According to RPBE+D4, S substituting for Si at the coincidence interface of tetragonal MoSi2(110) with two sheets of graphene (1 solute atom/0.71 nm², supercell matching 4:13 surface cells, rotation θ = 13.9°, ε(graphene) = 2.1%, 1.8%) (remark: the same calculation in r2SCAN missed its lab check; an idealized interface, with no sites tried inside the graphene) has a Rice-Wang change in work of separation per solute atom, solute on the MoSi₂ fracture surface (negative if embrittling) of -0.67 eV.
At the r²SCAN level, cadmium-doped ZnO, rocksalt phase, doping level 8.33% of cation sites (σ = 0, single SQS configuration, Zn₄₄Cd₄O₄₈) (remark: the same calculation in r2SCAN+rVV10 missed its lab check) shows an energy referenced to the wurtzite polymorph of 196.0 meV per formula unit.
At the rev-vdW-DF2//r2SCAN+rVV10 level, the reaction Zn* + en(g) → Zn(en)* (en = ethylenediamine) at a top Zn atom (originally bonded to 4 Cl) on δ-ZnCl₂ (100) slab (lateral cell area of 1.82 nm²) (remark: not checked against measurements) shows a ΔE of ligand uptake of -1.24 eV.
According to harmonic transition-state theory on r2SCAN+rVV10//rev-vdW-DF2, Zn(C₂H₅)₂* → Zn(C₂H₅)* + C₂H₅* on Mo(110) precovered with 14.3 Zn atoms/nm² (simulation cell of 1.12 nm² in the surface plane) (remark: the same calculation in rev-vdW-DF2 missed its lab check on clean surfaces' barriers; may be too fast, as any rise to the separated fragments isn't counted) has a log10 of the forward rate constant in s⁻¹ at 200 °C of 10.6, a log10 of the forward rate constant in s⁻¹ at 300 °C of 10.8, a log10 of the forward rate constant in s⁻¹ at 400 °C of 11.0 and a log10 of the reactive sticking probability at 300 °C of 0.0.
At the RPBE//rev-vdW-DF2 level, the reaction CNH* → NH* + C* on Sc/Si-terminated ScSi(010) (axes c < a < b) (remark: not checked against measurements; the program warned about an electronic state) shows a ΔE_rxn (species adsorbed separately) of 0.57 eV.
According to PBEsol on rescaled r2SCAN geometries (VASP), Cd on Al's site at the coherent twin boundary on (111) in aluminium (space group Fm3̄m) (with respect to the same site in the bulk) (remark: not checked against measurements) has a relative energy of the site with local hexagonal stacking at a distance of 0.0 Å from the middle of the fault of -0.024 eV and a segregation energy in a cubic-stacked layer 2.3 Å from the fault centre of 0.007 eV.
According to rev-vdW-DF2, an ordered monolayer of the phosphonic acid C10H6F17O3P (R-PO(OH)2 → RPO3* + H2, R = 1H,1H,2H,2H-perfluorodecyl) on bare Cu(100) surface (surface density 3.16 molecules per nm², 1 in each cell) (remark: this kind of calculation missed its lab check) has a monolayer height, measured from the uncoated surface's highest atom to the molecules' highest atom with H omitted of 13.5 Å.
According to HSE06 + Boltzmann transport with a constant mean free path, Li2IrGa (space group F-43m) (r2SCAN structure) (remark: the same calculation in r2SCAN missed its lab check; the mean Hall coefficient's sign depends on the scattering that is assumed) has an ordinary R_H at 295 K (low-field limit, negative if electron-like) of -0.400 ×10⁻¹⁰ m³/C.
At the r²SCAN level, an O atom (bonded to 2 In and 1 Zn; 2.96 Å from the defect) at interstitial H (charge -1; as H on metal; nearest metals In at 1.9 Å, In at 2.0 Å, Zn at 3.1 Å, Zn at 3.3 Å and Zn at 3.5 Å) in amorphous In-Ga-Zn oxide (In:Ga:Zn = 2:1:2) (remark: not checked against measurements; a learned potential made the glass; usually not the lowest form at this charge; includes a lasting rearrangement of the glass; without the cell's charged background, about 0.2 eV higher per unit of positive charge; with the core hole its sign may differ) shows an initial-state ΔBE(O 1s) vs. the O mean in the defect-free film of -0.34 eV and an initial-state chemical shift of the O 1s XPS binding energy from the same atom's defect-free value of -0.17 eV.
According to r2SCAN + transition-state theory, oxygen vacancy in amorphous indium–gallium–zinc oxide (In:Ga:Zn atomic ratio 2:1:3) (averaged across samples) (remark: a learned potential made the glass; not checked against measurements) has an activation energy for defect diffusion (charge +2, 100–400 °C) of 1.34 eV.
According to optB88-vdW//rev-vdW-DF2, splitting of Si₂H₆(ads) into 2 SiH₃(ads) fragments over Si-terminated tetragonal WSi₂ (112) (remark: not checked against measurements) has a ΔE_rxn (species adsorbed separately) of -1.35 eV.
At the RPBE level, a Si dangling bond (backed by three Si, a centre of the Pb family) near the interface of Si(001) under nitrided SiO₂ (1.0 Å into the Si from interface 1, total charge 0, reaction: Si• + H2 → Si-H + H) (remark: one path at one site in one model; the released atom ends up bonded, not free; the same calculation in HSE06 missed its lab check) shows an initial-state energy relative to the isolated neutral dangling bond and gas-phase H₂ of 1.00 eV, a ΔE_TS vs. DB⁰ + H₂(g) of 1.25 eV, a ΔE_FS vs. DB⁰ + H₂(g) of 1.05 eV and a reaction energy from isolated reactants to isolated products of 1.55 eV.
At the HSE06 on r2SCAN geometries level, Co on Zn's site at the intrinsic stacking fault on (111) in zinc telluride (space group F4̄3m) (charge state 0) (remark: not checked against measurements) shows an E_seg at the site nearest the fault plane, negative for binding of 0.012 eV and an E_seg at the most stable site near the fault, negative for binding of 0.002 eV.
According to B3LYP-D4/C-PCM with no outer waters, [Ni(HO₂)₂(H₂O)₄] dissolved in water (octahedral, triplet, ligand bound by 2 O, protonated at O ×2; ligand, in any protonation state: peroxide) has a r(Ni–O_lig) of 2.020 Å and a Ni–OH2 bond length of 2.141 Å.
At the GGA-PBEsol level, anatase TiO2 with 1 Be for Ti and 1 interstitial Be in 8 formula units (lowest arrangement found, stress-free, space group P1, the ideal anatase cell's axes a ≤ b, single domain at 0 K and fixed strain) (remark: the same calculation in r2SCAN+rVV10 missed its lab check; the cell is polar, so this may be a frozen ferroelectric's response) shows an effective dielectric constant along the b axis over a ±1 MV/cm field range of 59.6, an induced polarization along b at 1 MV/cm (stiffer sense) of 4.82 μC/cm², a stored energy density ∫E dP from 0 to 1 MV/cm along b, on the stiffer side of the P–E curve of 2.36 J/cm³, an induced polarization along b at 1 MV/cm for the field polarity with the larger response of 5.56 μC/cm² and an energy-storage density W at E = 1 MV/cm (E ∥ b, softer polarity) of 2.84 J/cm³.
At the r2SCAN-D4//ωB97X-D3(BJ) level, the gas-phase dissociative electron attachment e⁻ + InMe2(iBu) → InMe(iBu)⁻ + CH3 (remark: not checked against measurements) shows a thermochemical threshold at 0 K of 1.17 eV.